Computed values

formula & symmetry & system & functional & result \\
\hline
pyrochlore bismuth tin oxide & Fd$\bar{3}$m, no. 227 & - & DFT-LDA & calculated min. direct gap 2.869 eV \\
LaNiGeN & P4/nmm, no. 129 & - & PET-OMat-S (machine-learned potential) & ΔE$_f$ -0.9 eV per atom \\
Na$_2$ScTiO$_4$ & P2/m, no. 10 & - & MACE-MPA-0 (machine-learned potential) & Voigt–Reuss–Hill shear modulus 64.18 GPa; E$_{VRH}$ 161.4 GPa; ν$_{VRH}$ 0.258; polycrystalline longitudinal sound velocity 7.322 km s⁻¹; aggregate shear-wave velocity V$_S$ 4.184 km s⁻¹; Debye temperature from elastic constants 613.6 K \\
SrAuSn$_2$ & Cmcm, no. 63 & -2% uniaxial strain along [100] & r²SCAN & V/N 27 Å3/atom \\